Within PBE, AgSbSSe (R3m) (remark: doubtful) is found to have an electron effective mass m* of 0.60 m0.
trigonal PbCdTe2 (P3m1, no. 156) was studied in LDA, where its electron effective mass m* equals 0.30 m0.
Within RPBE, trigonal MgMn2Te3 (P-3m1, no. 164) (remark: doubtful: the gap is so narrow that the bands may be inverted) is found to have an electron effective mass m* of 0.65 m0.
In2ScAlN4 (Cm) (-2% uniaxial strain along [100]) was studied in AM05, where its electron effective mass m* equals 0.20 m0.
Within PBEsol, Ruddlesden-Popper distrontium stannate (I4/mmm, no. 139) is found to have an electron effective mass m* of 0.35 m0.
hexagonal lanthanum(III) oxide (P-3m1, no. 164) ((0001) in-plane biaxial strain of -3%) was studied in WC, where its electron effective mass m* equals 1.21 m0.
NaCuTiN2 (P-4m2) was studied in PBEsol (remark: doubtful), where its electron effective mass m* equals 0.41 m0.
Within revPBE, MgPbSe2 (P3m1) is found to have an electron effective mass m* of 0.45 m0.